clean Si(001)-(2×1) under +3.0% biaxial strain, reaction Al (adatom) + Si (top layer) → Al (top layer) + Si (adatom) (an adatom's exchange into the top layer), cell cross-section 2.51 nm² parallel to the surface by RPBE//r²SCAN+rVV10 (remark: not checked against measurements; a bare dimer is flat rather than buckled in some state; its electronic state is in doubt; on this stretched face a flat dimer may be lower) → activation barrier 0.91 eV, reverse barrier 0.49 eV
NiCl₂(10-14), reaction Ni* + 2 Cl* + 2 pyridine(g) → Ni vacancy + NiCl2(py)2(g) (py = pyridine) at a top Ni atom (originally bonded to 5 Cl), simulation cell with a 1.44 nm² cross-section parallel to the surface by HSE06-D3(BJ)//r²SCAN+rVV10 (remark: not checked against measurements; a structure isn't fully relaxed; another spin state is close in energy) → overall reaction energy per atom removed 0.66 eV
a-Al₂O₃ with an OH site density of 7.2 sites/nm², reaction O-H* + WOCl4 → O-WOCl3* + HCl, cell footprint 1.11 nm² by HSE06-D3(BJ)//r²SCAN+rVV10 (remark: r2SCAN+rVV10 missed its lab check on barriers; a higher saddle may lie on the way; includes a surface proton's move; one patch of a glass that a learned potential made; other bonds change too; the slab has a lower form) → activation barrier (from the adsorbed state) 0.45 eV
shorted FeCAP made of (001)-oriented Pca21 Hf₀.₅Zr₀.₅O₂ and (100)-oriented, oxygen-terminated RuO₂ electrodes, 4 cation planes thick, ordered alloy, rutile RuO2 strained to fit the film, abrupt single-domain model, polarization counted from cubic fluorite by r²SCAN+rVV10 (remark: not checked against measurements) → lower principal strain of the electrode to fit the film (positive if tensile) -4.0 %, higher principal strain of the electrode to fit the film (positive if tensile) -1.3 %
clean Pt(111), one impact of a neutral 14.3 eV Xe atom, 45° off-normal incidence, aimed along a line 1.53 Å from one top-layer Pt atom and 1.54 Å from another, substrate temperature 0 K, at the instant of maximum force on the projectile by PBEsol on r²SCAN geometries (remark: not checked against measurements; one trajectory, not a mean) → potential energy (relative to the slab at rest and the projectile far away) 3.93 eV
a free-standing (101) film of 8 cation layers cut from polar orthorhombic (Pca21) ZrO2, polar axis c, with 1 NH3 taken up on each face per 37 Å² cell by r²SCAN on r²SCAN+rVV10 geometries (remark: not checked against measurements; includes the effect of the field from its faces' net charge; it may have no barrier to the lower form; only metastable) → excess energy per surface area (mean of both faces, relative to the crystal and free NH3 at 0 K) 1.273 J/m², energy relative to the bulk monoclinic (P21/c) phase and free NH3 at 0 K 418.3 meV per cation, energy change from the bare film (per NH3 taken up, negative if favorable) -1.453 eV
polar orthorhombic (Pca21) Hf0.5Zr0.5O2 with Ge on 6.25% of the cation sites and uncompensated vacancies on 3.12% of the O sites, stress-free, one quasi-random Hf15Zr15Ge2O62 cell, single domain, axis 1 the long one and 3 along the polarization as counted from fluorite by GGA-PBEsol (remark: not checked against measurements) → elastic constant C44 78 GPa, elastic constant C55 74 GPa, elastic constant C66 103 GPa
aqueous cleavage of the Si-O bond of SiF2-O in the ring SiF2O(SiH2O) (a cluster model of strained SiO2) by acid hydrolysis with H3O⁺, microsolvated by 3 extra waters, 1 mol/L etchant, associative route by ωB97M-V/SMD//B3LYP-D4 (remark: this method missed its lab check; probably too high, as the hydronium must stay beside the bond) → electronic energy of the reactant complex relative to the separated reactants -21.5 kJ/mol, electronic energy of the intermediate relative to the separated reactants (adduct) -60.2 kJ/mol, electronic energy of the second transition state relative to the separated reactants (Si-O breaks and 2 H transfers) -59.6 kJ/mol, electronic energy of the product complex relative to the separated reactants -140.9 kJ/mol